Calculated properties

Formula	Symmetry	System	Theory	Remark	Result
ZrTeS2	P21/m, #11	600 K	r²SCAN+rVV10	-	lattice thermal conductivity κ_L 3.1 W m-1 K-1; isotopically pure lattice thermal conductivity 3.2 W m-1 K-1; lattice thermal conductivity at a crystallite size of 100 nm 2.3 W m-1 K-1; phonon thermal diffusivity D_ph 1.8 mm²/s; constant-volume heat capacity 1.74 MJ/(m³ K); heat-capacity-weighted anharmonic linewidth (% of frequency) 3.2
SrMgSi2P4	I-4, #82	-	r²SCAN	signs depend on the cell's orientation	electronic contribution to the Pockels coefficient r51 0.99 pm/V; electronic contribution to the Pockels coefficient r63 -0.44 pm/V; electronic contribution to the Pockels coefficient r13 0.88 pm/V; electronic contribution to the Pockels coefficient r41 -0.49 pm/V
hexagonal HgO	-	-	r²SCAN+rVV10 and r²SCAN	-	peak center of the strongest Raman line 385 cm-1; percentage of the total Raman spectral area in the strongest line 67; absolute Raman efficiency of the dominant peak 4300 ×10⁻⁹ per cm per sr; sum of the scattering efficiencies of all Raman lines 6500 ×10⁻⁹ per cm per sr; average electronic permittivity ε_el 5.71
ThNiIn	P-62m, #189	-	r²SCAN	-	root-mean-square Fermi velocity 0.35 ×10⁶ m/s; logarithmic average phonon frequency ω_log 9.4 meV; root-mean-square phonon energy ħω_2 weighted by electron–phonon coupling 11 meV; λ⟨ω²⟩ 53 meV²; phonon energy ħω where cumulative λ(ω) reaches λ/2 10 meV; energy of the highest-frequency phonon mode 27 meV